When initially clean MgO(100) with 8.5 adsorbed HF molecules per nm² (1.41 nm² cell) is calculated with r2SCAN+rVV10 (remark: a rebuilt layer, which a real surface needn't reach; from a provisional projection), the avg. ICOHP(O–Mg) before modification (intact back bonds, lifted surface O bound to 2 added H) is -1.41 eV and the mean ICOHP per surviving O–Mg back bond on the modified surface (lifted surface O bonded to 2 of the added H atoms) is -1.39 eV.